Rb3Ce2ScTe6 [C2/m] by r2SCAN+rVV10 -> volume 37.7 Å³/atom
tetragonal Y3Ni2Au [P4/mmm, no. 123] by r²SCAN -> states at the Fermi level per eV per atom of its element (Y 4d) 0.64, states at the Fermi level per eV per atom of its element (Ni 3d) 0.51, states at the Fermi level per eV per atom of its element (Au 5d) 0.080